HSE06 hybrid DFT run on polar orthorhombic HfO2 [Pca21], carbon–titanium complex (CO–TiHf), in its lowest form at each charge (remark: the pair may not be bound; the supercell may bias an open shell's anisotropy; not checked against measurements) finished: gradient of formation energy against tensile biaxial strain, (001) plane, charge -3, p-type limit (E_F at VBM) = -179 meV/%, first derivative of the defect formation energy with respect to tensile strain, [100] uniaxial stress, q = -3, Fermi level pinned at the top of the valence band = -5 meV/%